DFT results

We ran r2SCAN on Sc3ZrC2NH2 (R3m, rhombohedral) and found that its net magnetic moment is 0.0 μB per atom.

We ran r2SCAN on InZnMg2LiO5 (Cm, monoclinic) and found that its net magnetic moment is 0.0 μB per atom.

We ran r2SCAN on LiSc6HfTa2C6Cl6 (C2/m) and found that its net magnetic moment is 0.0 μB per atom.

When Tl2Ge2O7 (C2/m, monoclinic) is calculated with r2SCAN, the net magnetic moment is 0.0 μB per atom.

We ran optB86b-vdW on In3O4F (P-3, trigonal) and found that its net magnetic moment is 0.0 μB per atom.

We ran r2SCAN on Fe2P-type zirconia and found that its net magnetic moment is 0.0 μB per atom.

When Al4Au3Pt (R3, rhombohedral) is calculated with r2SCAN, the net magnetic moment is 0.0 μB per atom.

When Ga2Th2NaGe2N2 (P-3m1, trigonal) is calculated with r2SCAN+rVV10, the net magnetic moment is 0.0 μB per atom.

When HfTl2O3 (F-43m, cubic) is calculated with r2SCAN, the net magnetic moment is 0.0 μB per atom.

When SiAs4Te7 (P-3m1) is calculated with r2SCAN+D4, the net magnetic moment is 0.0 μB per atom.

We ran HSE06 on BaLiNaGeO4 (I-4, tetragonal) and found that its net magnetic moment is 0.0 μB per atom.

We ran r2SCAN on MgSnO3 (P-31c) and found that its net magnetic moment is 0.0 μB per atom.